Calculated properties

monoclinic K3TaNb2O9 (Cm, no. 8), +2% (100) biaxial strain, out-of-plane dimension fixed
functional: PBEsol
effective mass of electrons: 0.68 mₑ

rhombohedral AlIn2GaO6 (R3, no. 146)
functional: PBE
effective mass of electrons: 0.25 mₑ

Pb2SnGeF8 (P4mm)
functional: r2SCAN+rVV10
remark: doubtful
effective mass of electrons: 1.12 mₑ

tetragonal titanium disulphide (TiS2) (I-42d, no. 122), at a pressure of 1 GPa
functional: GFN1-xTB (tight binding)
remark: doubtful: it relaxed to a cell whose proportions differ from the given one's by over 8%
effective mass of electrons: 2.54 mₑ
measured: TiS2 (C6, P-3m1): electron mass = 1.5 m_e (single crystal, 9e+20 carriers per cm³, 298 K, n-type, Ti-rich)

orthorhombic HfZrTi2O8 (C222, no. 21), (001)-plane biaxial strain: +3%
functional: PBE
remark: doubtful
effective mass of electrons: 0.88 mₑ

rhombohedral Zn2SnGeO6 (R3, no. 146)
functional: PBEsol
effective mass of electrons: 0.20 mₑ

GeSi4 (R3m), +1.5% biaxial strain in the (0001) plane, other dimensions held
functional: PBE
effective mass of electrons: 0.27 mₑ

trigonal MgCdZnO3 (P3m1, no. 156), (0001)-plane biaxial strain: -1%
functional: PBEsol
effective mass of electrons: 0.20 mₑ

monoclinic Sb2AlGaN4 (Pm, no. 6)
functional: vdW-DF-cx
remark: doubtful
effective mass of electrons: 0.86 mₑ

21R-carborundum, +6.75% [11-20]/[1-100] shear strain
functional: GFN1-xTB (tight binding)
effective mass of electrons: 0.57 mₑ
measured: unstrained SiC (alpha, wurtzite, P63mc): electron mass = 0.6 m_e (300 K)

Hf2ZrSiO8 (Cm)
functional: GLLB-SC
remark: doubtful
effective mass of electrons: 5.13 mₑ

ZrTi3O8 (C222), +2.4% biaxial strain in the (010) plane, other dimensions held
functional: PW91
effective mass of electrons: 0.69 mₑ